DFT results

| compound | case | functional | remark | energy difference ΔE with respect to the equivalent polar-film capacitor [meV per formula unit] | energy relative to the polar capacitor attributable to the two interfaces plus the field [J/m²] |
|---|---|---|---|---|---|
| short-circuited Pt(110)/ZrO2(100)/Pt(110) capacitor with a tetragonal (P42/nmc) film | 8-cation-plane film at the polar phase's lattice, pseudocubic indices, 4-fold axis in-plane ∥ the polar phase's long axis, fcc Pt strained to fit the film, abrupt single-domain | r²SCAN+rVV10 | not checked against measurements; the electrode is strained by up to 5.3%; an electrode reconstructed; an electrode reconstructed in the reference capacitor | 35 | 0.02 |